With r2SCAN+U, we obtain for WCoCl₅ (C2/m, #12) a net magnetic moment μ of 0.0 μB per atom.

With rev-vdW-DF2, we obtain for Si₃I₃Cl₅ (P1, #1) a net magnetic moment μ of 0.0 μB per atom.

Calculations on CdHgSr (P6₃/mmc, #194) with r²SCAN yield a net magnetic moment μ of 0.0 μB per atom.

Calculations on LiTeF₅ (P4/n, #85) with r2SCAN+D4 yield a net magnetic moment μ of 0.0 μB per atom.

Calculations on Al₉Co₃Er₂ (Cmcm, #63) with r²SCAN (remark: 4f moments left out) yield a net magnetic moment μ of 0.0 μB per atom.

Calculations on PtRuTa (I4mm, #107) with r²SCAN yield a net magnetic moment μ of 0.3 μB per atom.

With PBE, we obtain for BaSiO3 (R-3m) a net magnetic moment μ of 0.0 μB per atom.

With r²SCAN, we obtain for Fe5Sn3 (Cmcm) a net magnetic moment μ of 1.5 μB per atom.

With PBE, we obtain for Hf3Zr2IrSb3 (P63/mcm) a net magnetic moment μ of 0.0 μB per atom.

Calculations on Cr₂RbF₆ (P4mm, #99) with r2SCAN+U yield a net magnetic moment μ of 0.0 μB per atom.

With r2SCAN+rVV10, we obtain for Hg₃SeS₂ (C2, #5) a net magnetic moment μ of 0.0 μB per atom.

With r²SCAN, we obtain for Zr2MnIrSi2 (Pmc21) a net magnetic moment μ of 0.0 μB per atom.

Calculations on Au₂Sc (I4/mmm, #139) with PBE yield a net magnetic moment μ of 0.0 μB per atom.

With r2SCAN+rVV10, we obtain for Hf₂Se₃S₃ (Pm, #6) a net magnetic moment μ of 0.0 μB per atom.

With r2SCAN+U, we obtain for Rb2AlCrF6 (Fm-3m) a net magnetic moment μ of 0.5 μB per atom.

With PBE0, we obtain for KIF₆ (potassium hexafluoroiodate(V)) (F4̄3m, #216) a net magnetic moment μ of 0.0 μB per atom.

With r²SCAN, we obtain for BeBaSiO₄ (P2₁3, #198) a net magnetic moment μ of 0.0 μB per atom.

Calculations on PdZr₅Sb₃ (P6₃/mcm, #193) with r²SCAN yield a net magnetic moment μ of 0.0 μB per atom.

Calculations on TiSi₅O₁₂ (I222, #23) with r²SCAN yield a net magnetic moment μ of 0.0 μB per atom.

With r2SCAN+U, we obtain for MoF3 (Cmmm) a net magnetic moment μ of 0.0 μB per atom.

Calculations on ZrFe₃N₄ (Pm3̄m, #221) with r²SCAN yield a net magnetic moment μ of 0.0 μB per atom.

Calculations on GdAgS₂ (R3̄m, #166) with PBE yield a net magnetic moment μ of 0.0 μB per atom.

With PBE, we obtain for Dy₂CaBaSe₄S (Cmcm, #63) (remark: 4f moments left out) a net magnetic moment μ of 0.0 μB per atom.

Calculations on Mn₂V₂O₇ (manganese(II) pyrovanadate) (P3̄1m, #162) with r2SCAN+U yield a net magnetic moment μ of 0.0 μB per atom.

With r²SCAN, we obtain for Ce2GdAs2 (R-3m) a net magnetic moment μ of 2.3 μB per atom.

With HSEsol, we obtain for BiCs₃O₃ (P2₁3, #198) a net magnetic moment μ of 0.0 μB per atom.

Calculations on ZrI (P4/nmm) with rev-vdW-DF2 yield a net magnetic moment μ of 0.0 μB per atom.

Calculations on Zr₆Sc₇B₁₆ (R3̄m, #166) with r²SCAN (remark: the magnetic order is undecided) yield a net magnetic moment μ of 0.1 μB per atom.

With r²SCAN, we obtain for UO3 (P2/m) a net magnetic moment μ of 0.0 μB per atom.

Calculations on RhGe3P3 (R3m) with r²SCAN yield a net magnetic moment μ of 0.0 μB per atom.

With PBE, we obtain for CrB-type yttrium monosilicide (Cmcm, #63) a net magnetic moment μ of 0.0 μB per atom.

With PBE, we obtain for PdGe₂ (Pa3̄, #205) a net magnetic moment μ of 0.0 μB per atom.